ωB97M-V//ωB97X-D3(BJ) predicts that the gas-phase ion-pair formation e⁻ + RuH(CO)4 → Ru(CO)4⁺ + H⁻ + e⁻ (remark: not checked against measurements; far from the other functionals) has a thermochemical threshold energy at 0 K of 8.80 eV.
r²SCAN+rVV10 predicts that a free-standing (110) film of 4 cation layers cut from rutile (P42/mnm) SnO2 (2×1 cell, with 2 × (O replaced by NH) on each face per 43 Å² cell) (remark: not checked against measurements) has an effective coordination number in cation layer 1 (counted from the surface, mean of both faces) of 5.4 and an effective coordination number in cation layer 2 (counted from the surface, mean of both faces) of 6.0.